Within DFT-r2SCAN, c-Ge (Fd-3m) containing 1.4×10²¹ O atoms per cm³ on lattice sites (3.12 at.%) (periodic array of neutral dopants, at the undoped r2SCAN lattice, site symmetry mm2, no spin-orbit coupling, conduction band edge taken at L) (remark: not checked against measurements; the host is distorted throughout the cell; another form is close in energy, and other methods may prefer it; its carriers are neither clearly free nor bound) is found to have a conduction-band shift ΔE_c relative to the undoped crystal, aligned at the host cores of 0.108 eV, a spectral weight retained by the conduction band edge of 73 % and an atom-projected weight of O at the conduction band edge E_C of 1.1 %. Mg-doped SiGe (F-43m, 7.3×10²⁰ cm⁻³, 3.12% of Si sites substituted) (atomically ordered alloy, neutral dopants on a regular lattice, r2SCAN cell of the dopant-free crystal, SOC off) was studied in LAK on r²SCAN geometries (remark: not checked against measurements; its carriers are neither clearly free nor bound), where its conduction-band shift ΔE_c relative to the undoped crystal, aligned at the host cores equals 0.067 eV, its spectral weight retained by the conduction band edge equals 97 %, its atom-projected weight of Mg at the conduction band edge E_C equals 0.3 % and its minority-spin CBM minus majority-spin CBM equals 0.013 eV. Within HSE06 on r²SCAN geometries, Mg-doped 3C-SiC (F-43m) with 6.25% of the Si sites substituted (3.0×10²¹ cm⁻³) (periodic dopants in the neutral charge state, lattice vectors of the r2SCAN-relaxed undoped host, spin-orbit effects omitted) (remark: not checked against measurements; its carriers are neither clearly free nor bound) is found to have a conduction-band shift ΔE_c relative to the undoped crystal, aligned at the host cores of 0.187 eV, a spectral weight retained by the conduction band edge of 97 % and an atom-projected weight of Mg at the conduction band edge E_C of 1.9 %. N-substituted 2H-WSe2 (P63/mmc, 1% of Se replaced, N_N = 3.2×10²⁰ cm⁻³) (bulk layered material, ordered neutral dopants, lattice constants fixed at pristine r2SCAN+rVV10 values, SOC neglected) was studied in r²SCAN on r²SCAN+rVV10 geometries (remark: not checked against measurements; its carriers are neither clearly free nor bound), where its conduction-band shift ΔE_c relative to the undoped crystal, aligned at the host cores equals 0.033 eV, its spectral weight retained by the conduction band edge equals 96 %, its atom-projected weight of N at the conduction band edge E_C equals 0.1 % and its minority-spin CBM minus majority-spin CBM equals 0.007 eV.